DFT results

Crystal & Symmetry & System & Method & Remark & Result \\
\hline
elementary step CHC(CH)O* + * → CHC(C)O* + H* on Ru(10$\bar{1}$5) & - & - & rev-vdW-DF2 & - & d$_{TS}$(C-H), breaking bond 1.53 Å; imaginary frequency of the transition state (magnitude, rigid slab) 773 cm^-1; net adsorbate charge at the transition state from Bader analysis -1.26 e; ZPE correction to E$_{a}$,fwd -0.16 eV \\
amorphous TiO2 with 4.1 OH per nm² & - & reaction [C2H3O2]* + Hf(NMe2)4 → NMe2* + [C2H3O2]Hf(NMe2)3* (Hf(NMe2)4 = tetrakis(dimethylamido)hafnium) at a full inhibitor layer of acetic acid (bound by AcOH + OH* → C2H3O2* + H2O; 4.1 per nm²), 1.46 nm² cell & optB88-vdW//r²SCAN+rVV10 & not checked against measurements; a higher saddle may lie on the way; an unconfirmed saddle; one patch of a glass that a learned potential made & ΔE$_{TS}$ (vs. separated reactants) -0.52 eV; E$_{a}$ from the adsorbed state 0.68 eV \\
amorphous In-Ga-Zn oxide (In:Ga:Zn = 1:3:2) & - & O atom (bonded to 3 Ga; 3.25 Å from the defect) at interstitial H (charge -1; as H on metal; nearest metals Ga at 1.6 Å, Zn at 1.8 Å, Ga at 3.0 Å, Ga at 3.3 Å and Zn at 3.4 Å) & HSE06 on r²SCAN geometries & such values missed their lab check; a learned potential made the glass; usually not the lowest form at this charge & ¹⁷O quadrupolar coupling constant C_Q 4.06 MHz \\
rhombohedral yttrium oxyfluoride & R$\bar{3}$m & tantalum at the yttrium position & DFT-r2SCAN & the spin is unsure & unpaired electron number in the q = +2 state 0.0; unpaired electron number in the q = +1 state 1; unpaired electron number in the q = 0 state 2; unpaired electron number in the q = -3 state 1; μ_Ta in the PAW sphere at defect charge state q = +1 0.69 μ_B; μ_Ta in the PAW sphere at defect charge state q = 0 1.40 μ_B \\
MeC(NMe)2 adsorbed on the Al/Ni-terminated NiAl(110) surface & - & 1.64 nm² cell, Me-amd: N,N'-dimethylacetamidinate & RPBE//rev-vdW-DF2 & not checked against measurements; a forced packing, past saturation & ΔE$_{f}$ per adsorbate at θ = 4.3 nm⁻² (ref. CH$_{4}$(g), NH$_{3}$(g), H$_{2}$(g)) 6.76 eV \\
gaseous Ru(C2H5)F4 & - & - & ωB97X-D3(BJ) & - & permanent dipole moment 3.40 D \\
restructured clean β-Ga$_{2}$O$_{3}$(010) after O-to-Cl exchange of 5.1 O nm⁻² at 2 Cl per O removed & - & surface unit cell of 1.37 nm² & r²SCAN+rVV10 & a rebuilt layer, which a real surface needn't reach & back-bond scission count per cell 4 \\
clean Mo(110) surface versus an a-HfO$_{2}$ surface with 6.7 OH groups per nm² & - & initial uptake of MoO2Cl2 after the inhibitor butylphosphonic acid (100 Pa; a layer with a one-molecule gap in each cell wherever it stays), precursor partial pressure 10 Pa & transition-state theory on rev-vdW-DF2//r²SCAN+rVV10 (no better than guessing on published processes) & this method missed its lab check on sticking probabilities; first steps on ideal surfaces, not a film's selectivity; one patch of a glass that a learned potential made; the limits are for a further step that takes 1 s or no time; this approach missed its lab check on selectivity; uptake on HfO2 is rough & lower bound on the base-10 logarithm of the uptake rate on Mo(110) relative to HfO$_{2}$ at 250 °C -13.1; maximum log10 ratio of uptake rates, Mo(110) over HfO$_{2}$, at 250 °C (upper bound) -9.2 \\
extra lithium atom in phosphosilicate glass with a 1:8 P-to-Si ratio & - & q = +1 e, Fermi level in mid-gap, arithmetic mean over the global-minimum sites of the cells & DD-PBE0 on r²SCAN geometries & not checked against measurements; the glass is a bond-switching model & dissolution energy with respect to a free Li atom -4.17 eV \\
3C-SiC & F-43m & interstitial Ta & DD-RSH-CAM & a lower state may be missing; spin-orbit coupling matters here, and is left out; less sure for a partly filled d or f shell; this method missed its lab check & charge-state transition level (3+/2+) referenced to the VBM 1.17 eV; charge-state transition level (3+/2+) under the CBM 1.27 eV; charge-state transition level (2+/+) referenced to the VBM 1.70 eV; charge-state transition level (2+/+) under the CBM 0.74 eV; charge-state transition level (+/0) referenced to the VBM 2.10 eV; charge-state transition level (+/0) under the CBM 0.34 eV \\
substitutional Si on the Ni site 3.8 Å below the Ni-terminated δ-Ni$_{2}$Si(100) surface & - & silicon atom shifts off its nominal site on relaxing, crystal axes b < a < c & BEEF-vdW on rescaled rev-vdW-DF2 geometries & the same calculation in rev-vdW-DF2 missed its lab check on pure metals; the clean slab may be magnetic; run without spin, though it may be magnetic; a host atom moved far off its site & energy to replace one nickel atom with silicon, using solid silicon and ferromagnetic solid nickel as reservoirs 0.80 eV \\
SiH$_{3}$⁻ + SiH$_{3}$SiH fragmentation channel in DEA to gaseous SiH(SiH$_{3}$)$_{2}$ & - & - & B2GP-PLYP-D3(BJ)//ωB97X-D3(BJ) & not checked against measurements & thermochemical threshold at 0 K 1.38 eV \\
gaseous CoF2(NH2) & - & name: amidodifluorocobalt & binary-encounter-Bethe (BEB) theory on Hartree-Fock orbitals with an ωB97M-V threshold & not checked against measurements; Hartree-Fock's electronic state may differ from DFT's & σ$_{ion}$ (total, electron impact, 12 eV) 0.0753 Å²; σ$_{ion}$ (total, electron impact, 15 eV) 0.330 Å²; σ$_{ion}$ (total, electron impact, 20 eV) 1.23 Å²; σ$_{ion}$ (total, electron impact, 30 eV) 3.27 Å²; σ$_{ion}$ (total, electron impact, 50 eV) 5.50 Å²; σ$_{ion}$ (total, electron impact, 70 eV) 6.40 Å² \\
gas-phase dissociation GeF4(SMe2) → GeF4 + Me2S & - & - & PBE0-D3(BJ)//ωB97X-D3(BJ) & not checked against measurements & 0 K bond dissociation energy 0.52 eV \\
W(110) (clean surface) & - & butylsilane adsorbed, 1.13 nm² surface unit cell & r²SCAN+rVV10 & - & closest Si···W contact, Si of the molecule to W of the surface 2.50 Å; closest H···W contact, H of the molecule to W of the surface 1.79 Å; maximum adsorption-induced Si–H bond stretching in the molecule 20 %; net Bader charge of the adsorbed molecule -0.71 e \\
the aqueous cleavage of the Ge-Ge bond of GeH2F-GeH3 (a cluster model of germanium) by OH⁻ & - & 3 further explicit waters, etchant at 1 mol/L, associative path & LC-ωPBE-D3(BJ)/SMD//B3LYP-D4 & this method missed its lab check; the change with temperature is unreliable; ωB97M-V's barriers for Ge and SiGe are far above those from measured etch rates & log10 of the Eyring rate constant per bond (s⁻¹) at 80 °C and 1 M etchant -1.8 \\
gas-phase dissociative ionization e⁻ + SiMe2(NHtBu) → SiMe2 + NHtBu⁺ (rearranged) + 2 e⁻ & - & - & ωB97M-V//ωB97X-D3(BJ) & not checked against measurements & thermochemical threshold at 0 K 7.97 eV \\
the gas-phase ion-pair formation e⁻ + HSO2 → SO2⁺ + H⁻ + e⁻ & - & - & ωB97M-V//ωB97X-D3(BJ) & not checked against measurements & thermochemical threshold at 0 K 12.32 eV \\
the gas-phase dissociative ionization e⁻ + BH(NMe2)2 → B(NMe2)2⁺ + H + 2 e⁻ & - & - & CCSD(T)//ωB97X-D3(BJ) & not checked against measurements & thermochemical threshold at 0 K 9.44 eV \\
polar orthorhombic (Pca21) ZrO2 with Ca on 3.12% of the cation sites and compensating vacancies on 1.56% of the O sites & - & (001) film at -2% biaxial strain, one quasi-random Zr31CaO63 cell, lowest unconstrained path found for polarization reversal in 32 formula units & r²SCAN+rVV10 & - & average volume per cation in the transition-state structure 33.11 Å³; calculated band gap E$_{g}$ (at the transition state) 4.4 eV \\
amorphous Si$_{3}$N$_{4}$ surface with 4.3 NH$_{2}$ nm⁻² and 4.3 NH nm⁻² & - & reaction [C4H10N]H* + HfCp(NMe2)3 → [C4H10N]Hf(C5H5)(NMe2)2* + HNMe2 (HfCp(NMe2)3 = (cyclopentadienyl)tris(dimethylamido)hafnium) at a full inhibitor layer of butylamine (bound by BuNH2 → C4H11N*; 1.7 per nm²), less one molecule per cell,, 1.16 nm² surface unit cell & HSE06-D3(BJ)//r²SCAN+rVV10 & not checked against measurements; its edge-sharing tetrahedra may be unusually reactive; one patch of a glass that a learned potential made; the slab has a lower form & ΔE$_{TS}$ (vs. separated reactants) -0.53 eV; E$_{a}$ from the adsorbed state 0.74 eV; reaction energy from the separated reactants to the adsorbed products -0.84 eV; overall reaction energy, separated reactants to separated products -0.96 eV \\
the gas-phase dissociative ionization e⁻ + IrCp(PH3) → IrCp + PH3⁺ + 2 e⁻ & - & - & PBE0-D3(BJ)//ωB97X-D3(BJ) & not checked against measurements & thermochemical threshold at 0 K 12.18 eV \\
gas-phase DEA reaction AsH(CF$_{3}$) + e⁻ → As(CF$_{3}$)⁻ + H & - & - & r²SCAN-D4//ωB97X-D3(BJ) & not checked against measurements & thermochemical threshold at 0 K 1.21 eV \\
amorphous indium-zinc oxide (1:1 In:Zn) & - & Zn atom (neighbours O at 1.93, 1.97 and 2.01 Å; nearest metal Zn at 2.78 Å; 1.67 Å from the defect) with the most spin in its sphere at an O vacancy (charge +1; the missing O was bonded to 1 In and 2 Zn; nearest metals Zn at 1.7 Å, Zn at 1.9 Å, In at 2.1 Å, Zn at 3.4 Å and Zn at 3.5 Å) & HSE06 on r²SCAN geometries & not checked against measurements; a learned potential made the glass; the isotropic part lacks core polarization; this form is never the stable one in HSE06 & A$_{iso}$(⁶⁷Zn) 233 MHz; smallest-magnitude principal value of the ⁶⁷Zn hyperfine tensor 223 MHz; intermediate-magnitude ⁶⁷Zn A-tensor principal component 225 MHz; ⁶⁷Zn HFC tensor principal value of greatest magnitude 253 MHz \\
added hydrogen atom in amorphous W$_{2}$N & - & average over structural realizations, fractional occupancy 0.5 at the lowest-energy site, at equilibrium in an ideal H$_{2}$ atmosphere & PBEsol on rescaled r²SCAN geometries & not checked against measurements; the glass itself settled at a site, which makes this unsure; a learned potential made the glass & log₁₀[p$_{gas}$(25 °C)/bar] -7.7; log₁₀[p$_{gas}$(100 °C)/bar] -4.8; log₁₀[p$_{gas}$(400 °C)/bar] 0.5 \\
tetragonal (P42/nmc) HfO2 with Gd on 12.5% of the cation sites and compensating vacancies on 3.12% of the O sites & - & clamped to the polar phase's (001) plane at -2% biaxial strain, in its own lowest orientation, one quasi-random Hf28Gd4O62 cell & DFT (LDA) & the same calculation in r2SCAN+rVV10 missed its lab check; the tetragonal cell is distorted, and is tetragonal only on average & ε$_{r}$^S (static, mean) 29.4; mechanically clamped static dielectric constant in the film's thickness direction, with the fourfold axis in that direction 26.3; lowest principal low-frequency permittivity at constant strain, electronic plus ionic 26.1; middle principal static relative permittivity at fixed strain 30.7; highest principal static relative permittivity at constant strain 31.2 \\
As-doped 4H-SiC (P6₃mc, 1.56% of Si sites substituted, 7.6×10²⁰ cm⁻³) & - & periodically repeated neutral dopants, k site coordinated by 4 C, r2SCAN lattice constants of the pristine host, site symmetry 3m, no SOC & TASK on r²SCAN geometries & not checked against measurements; another form is close in energy, and other methods may prefer it & band velocity renormalization v/v$_{undoped}$ at the Fermi surface (corrected for Brillouin-zone folding) 0.92; retained spectral weight (unfolded band, Fermi surface) 96 %; contribution of arsenic orbitals to the band on the Fermi surface (FS) 6.3 %; replaced-atom character of the undoped band at the Fermi surface 0.9 % \\
the reaction CN* → C* + N* on Mo(321) & - & - & RPBE//rev-vdW-DF2 & not checked against measurements & surface reaction energy ΔE, each adsorbate in its own cell -0.24 eV \\
Nb(OEt)5 adsorbed on α-cristobalite SiO2(101) with 4.9 single silanols per nm² & - & molecular adsorption, coverage 0.61 nm⁻² & r²SCAN+rVV10 & this method missed its lab check; counts from the monomer, though the vapour can be largely dimers & binding energy to the surface (negative if bound) -1.53 eV \\
homogeneous gas-phase protolytic reaction between SiH$_{2}$Cl$_{2}$ and HN(CH$_{3}$)$_{2}$ producing SiH$_{2}$ClN(CH$_{3}$)$_{2}$ and HCl & - & - & ωB97X-D3(BJ) & - & activation entropy at 298 K and 1 bar relative to the separated reactants on the singlet surface -166.7 J/(mol K); zero-point energy correction to the activation enthalpy from separated reactants (singlet pathway) -7.0 kJ mol⁻¹ \\
TiSi$_{2}$ (titanium disilicide) & Fddd & (111) face, outer planes as cut: Ti/Ti/Si/Si at depths of 0.0/0.9/1.3/2.2 Å, axes: 4.8 × 8.3 × 8.5 Å & optB88-vdW//rev-vdW-DF2 & not checked against measurements; in this method the crystal is unstable against its neighbouring phases & surface energy σ (at mid-range chemical potentials) 3.3 J m-2 \\
one H trapped in an O vacancy in amorphous In$_{2}$O$_{3}$ & - & averaged over 7 sites, each with 3 In neighbours & DFT-HSE06 & a learned potential made the glass; not checked against measurements & reaction energy per H for filling the vacancy from H$_{2}$ gas (negative = favorable), charge state +2 when empty and +1 when filled, Fermi level at the CBM 0.37 eV \\